Simulation summary

CH2C(CH2)NH(ads) → CH2C(CH2)N(ads) + H(ads) on Ni-terminated δ-Ni2Si(100) (axes b < a < c) by r2SCAN+rVV10//rev-vdW-DF2 (remark: not checked against measurements) → reaction energy E_rxn, non-interacting separate adsorbates 0.15 eV
reaction Al(CH3)(Cp)* → Al(CH3)* + (Cp)* on Al/Ir-terminated IrAl(110) by optB88-vdW//rev-vdW-DF2 (remark: this method puts whole depositions too far uphill) → reaction energy E_rxn, non-interacting separate adsorbates 0.06 eV
H-covered Ge(111), reaction SiHSiH3(g) + H* → SiH2(SiH3)* (insertion in a surface bond) at a surface Ge atom, 1.25 nm² cell by rev-vdW-DF2//r2SCAN+rVV10 (remark: not checked against measurements; a structure isn't fully relaxed) → energy of reaction, from isolated reactants to product -2.92 eV
SiBr2I* → SiBrI* + Br* on the Si-terminated tetragonal WSi2(112) surface by RPBE//rev-vdW-DF2 (remark: not checked against measurements) → reaction energy E_rxn, non-interacting separate adsorbates -0.36 eV
amorphous SiO2 with 4.1 OH per nm², carrying the product of O-H* + Mo(PhEt)2 → O-Mo(PhEt)(PhEt·H)*, reaction Mo(PhEt)(PhEt·H)* + H2 → MoH(PhEt)* + PhEt·H2, 1.45 nm² surface unit cell by ωB97M-V//r2SCAN+rVV10 (remark: not checked against measurements; one patch of a glass that a learned potential made; the precursor's own reaction is doubtful; the slab has a lower form) → final-state energy with products adsorbed, relative to reactants at infinite separation 0.57 eV, ΔEr for non-interacting reactants going to non-interacting products 1.69 eV, product desorption energy 1.12 eV
reaction Ru(dmpd)* → Ru(CH3C(CH)CHC(CH2)CH3)* + H* on Ru(10-15), dmpd: 2,4-dimethylpentadienyl by RPBE//rev-vdW-DF2 (remark: this method puts whole depositions too far uphill) → reaction energy E_rxn, non-interacting separate adsorbates -0.39 eV
the reaction CH3C(CH2)NC(CH3)N* → CH3C(CH2)N* + CH3CN* on Cu(111) by optB88-vdW//rev-vdW-DF2 (remark: not checked against measurements) → reaction energy E_rxn, non-interacting separate adsorbates 0.71 eV
CNH2* dissociation into NH2* and C* on the Al/Co-terminated CoAl(110) surface by RPBE//rev-vdW-DF2 (remark: not checked against measurements) → reaction energy E_rxn, non-interacting separate adsorbates 0.63 eV